| crystal | system | functional | remark | defect formation energy of the additional O, from O2 at 0 K, without corrections [eV] |
|---|---|---|---|---|
| a shorted capacitor of polar (Pca21) Hf0.5Zr0.5O2 (111) between Ru(0001) electrodes | 6 cation planes thick, ordered alloy, hcp Ru strained to fit the film, abrupt single-domain model, polarization counted from cubic fluorite, polarized from bottom to top, with one added O atom just under cation plane 6 from the bottom (by its place in the cubic fluorite), one per 45 Å², neutral cell | PBEsol with a finer k-mesh on r2SCAN+rVV10 geometries | not checked against measurements; the added atom left the layer that it was put in | -3.04 |